Simulation summary

compound	space group	system	theory	result
ruthenium cobalt silicide (RuCoSi)	P4/nmm	+3% biaxial strain parallel to (001), zero out-of-plane strain	r²SCAN	density of states N(E) averaged over approximately EF ± 0.2 eV 0.814 states/eV per atom; spin polarization P close to the Fermi level 0.33 %; maximum spin magnetic moment on a single atom 1.069 μ_B
ScCu3P2	P-3m1	-	rev-vdW-DF2	density of states N(E) averaged over approximately EF ± 0.2 eV 0.099 states/eV per atom
Mn2Ni3Au3 intermetallic	Pmmm	-	LDA	density of states N(E) averaged over approximately EF ± 0.2 eV 0.264 states/eV per atom; maximum spin magnetic moment on a single atom 3.563 μ_B
MnRh2Al4	R-3m	-	OFR2	density of states N(E) averaged over approximately EF ± 0.2 eV 0.316 states/eV per atom; spin polarization P close to the Fermi level -20.76 %; maximum spin magnetic moment on a single atom 3.127 μ_B